DFT results

Compound & Symmetry & Theory & Remark & Result \\
\hline
Ta$_{3}$In & P4/mmm & r2SCAN+rVV10 & - & work of adhesion to MgO(001) by r2SCAN+rVV10 0.84 J/m² \\
orthorhombic SrHfO$_{3}$(010) grown on orthorhombic YCuS$_{2}$(100) & - & r2SCAN+rVV10 with HSE06 band edges & - & valence offset (film less substrate) -2.80 eV; conduction offset (film less substrate) 0.290 eV \\
1L SnS$_{2}$/Y(10-10) interface & - & r2SCAN+rVV10 & the sheet didn't stay whole & unrelaxed work of separation 11.9 J/m²; spacing -0.967 Å; work function of the contact 3.43 eV; change of vacuum level on adding the sheet 1.57 eV \\
1L WS$_{2}$/Hf(0001) interface & - & r2SCAN+rVV10 with HSE06 band edges & the sheet didn't stay whole; this method failed a lab check: a barrier's change between two contacts, against spectra & electron barrier 0.838 eV; hole barrier 1.23 eV \\
cubic LaH$_{2}$(110) deposited on cubic GaAs(110) & - & r2SCAN+rVV10 & this method failed a lab check: work of separation & work of separation 1.90 J/m² \\
hexagonal CoSn(10-10)/tetragonal AgGaS$_{2}$(110) interface & - & r2SCAN+rVV10 with HSE06 band edges & this method failed a lab check: a barrier's change between two metals on one substrate & electron barrier 0.729 eV; hole barrier 1.54 eV \\
orthorhombic YScO$_{3}$(001) deposited on cubic KH(100), coincidence cell 3 & - & r2SCAN+rVV10 & - & work of separation 0.592 J/m²; shortest distance across 2.19 Å; interface dipole 1.89 eV \\
P-3m1 La2O3(0001) on Fm-3m SrTe(100) & - & r2SCAN+rVV10 & - & work of separation 0.774 J/m²; shortest distance across 2.41 Å; interface dipole -0.253 eV \\
tetragonal HfO$_{2}$(100) grown on cubic ScNiSb(110) & - & r2SCAN+rVV10 with HSE06 band edges & - & valence offset (film less substrate) -4.95 eV; conduction offset (film less substrate) 0.997 eV \\
Mg0.125Zn0.875O/ZnO on Mg0.125Zn0.875O(0001) & - & HSE06 + spin-orbit coupling & this method failed a lab check: barrier for holes & hole barrier from the first layer into the second -0.0919 eV \\
PbSnO$_{3}$–Ba$_{0.5}$Pb$_{0.5}$SnO$_{3}$ heterointerface, (001) orientation, at the in-plane lattice constant of Ba$_{0.5}$Pb$_{0.5}$SnO$_{3}$ & - & a dielectric-dependent hybrid + spin-orbit coupling & - & hole barrier from the first layer into the second 0.478 eV; calculated first layer's gap 3.04 eV; calculated second layer's gap 3.03 eV \\
cubic BaMoO$_{3}$(100) deposited on cubic TaN(100) & - & r2SCAN+rVV10 & - & work of separation 2.00 J/m²; shortest distance across 2.06 Å; contact potential -0.0295 eV \\
cubic ThSe(100)/rhombohedral LaCuO$_{2}$(01-12) interface & - & r2SCAN+rVV10 with HSE06 band edges & this method failed a lab check: a barrier's change between two metals on one substrate & electron barrier 0.462 eV; hole barrier 3.36 eV \\
cubic Ca(110)/cubic BeTe(110) interface & - & r2SCAN+rVV10 with HSE06 band edges & this method failed a lab check: a barrier's change between two metals on one substrate & electron barrier 0.650 eV; hole barrier 1.73 eV \\
cubic Ca$_{3}$PN(110) deposited on tetragonal CuInS$_{2}$(110) & - & r2SCAN+rVV10 & - & work of separation 1.21 J/m²; shortest distance across 2.13 Å; interface dipole -3.33 eV \\
monoclinic HfSe$_{3}$(001) deposited on monoclinic Al$_{2}$O$_{3}$(100) & - & r2SCAN+rVV10 & - & work of separation 0.329 J/m²; shortest distance across 3.25 Å; interface dipole -0.229 eV \\